r2SCAN predicts that Ti<sub>2</sub>AlB<sub>2</sub> (#187) has a B<sub>0</sub> of 166 GPa. r2SCAN gives HfCo<sub>2</sub>Si<sub>2</sub> (#139) a B<sub>0</sub> of 207 GPa. r2SCAN gives ScOsBe2B2 (Cmmm) a B<sub>0</sub> of 190 GPa. r2SCAN predicts that ScCoH<sub>3</sub> (#63) has a B<sub>0</sub> of 120 GPa.